First-principles data

Q: What does the study of a defect in HSE06 (with r2SCAN's lattice and size correction) give for an As substitutional on Al in Ga3AlN4 (Pm)?
A: The depth of the defect donor level from the conduction band edge (HSE06 hybrid functional) is 0.95 eV and the deepest defect transition level measured from the nearer of the VBM and CBM (HSE06) is 0.95 eV.

Q: What does the study of a defect in HSE06 (with r2SCAN's lattice and size correction) give for the Mg interstitial in Ga3AlP4 (I-42m)?
A: The depth of the defect donor level from the conduction band edge (HSE06 hybrid functional) is 0.16 eV and the deepest defect transition level measured from the nearer of the VBM and CBM (HSE06) is 0.16 eV.

Q: What does the study of a defect in HSE06 (with r2SCAN's lattice and size correction) give for a W substitutional on Sc in cubic Sc2O3 (Ia-3)?
A: The depth of the defect donor level from the conduction band edge (HSE06 hybrid functional) is 1.79 eV, the HSE06 defect acceptor level above the VBM is 5.48 eV and the deepest defect transition level measured from the nearer of the VBM and CBM (HSE06) is 2.49 eV.

Task: estimate the the study of a defect in HSE06 (with r2SCAN+rVV10's lattice and size correction) result for the C interstitial in Sn2WO5 (P21/c).
Answer: depth of the defect donor level from the conduction band edge (HSE06 hybrid functional) 1.41 eV, HSE06 defect acceptor level above the VBM 1.78 eV and deepest defect transition level measured from the nearer of the VBM and CBM (HSE06) 1.45 eV

Task: estimate the the study of a defect in HSE06 (with r2SCAN's lattice and size correction) result for a vanadium substitutional on Hf in HfO2 (Pca21).
Answer: depth of the defect donor level from the conduction band edge (HSE06 hybrid functional) 4.46 eV, HSE06 defect acceptor level above the VBM 2.34 eV and deepest defect transition level measured from the nearer of the VBM and CBM (HSE06) 2.34 eV

Q: What does the study of a defect in HSE06 (with r2SCAN+rVV10's lattice and size correction) give for Ag on Mg's site in Mg4Se3S (R3m)?
A: The depth of the defect donor level from the conduction band edge (HSE06 hybrid functional) is 3.38 eV, the HSE06 defect acceptor level above the VBM is 1.08 eV and the deepest defect transition level measured from the nearer of the VBM and CBM (HSE06) is 1.08 eV.

Q: What does the study of a defect in HSE06 (with r2SCAN+rVV10's lattice and size correction) give for the Na interstitial in AgMg2AlTe4 (I-42m)?
A: The depth of the defect donor level from the conduction band edge (HSE06 hybrid functional) is 0.37 eV, the HSE06 defect acceptor level above the VBM is 2.33 eV and the deepest defect transition level measured from the nearer of the VBM and CBM (HSE06) is 0.37 eV.

Task: estimate the the study of a defect in HSE06 (with r2SCAN+rVV10's lattice and size correction) result for the Zn interstitial in WSe2 (P63/mmc).
Answer: depth of the defect donor level from the conduction band edge (HSE06 hybrid functional) 0.62 eV and deepest defect transition level measured from the nearer of the VBM and CBM (HSE06) 0.62 eV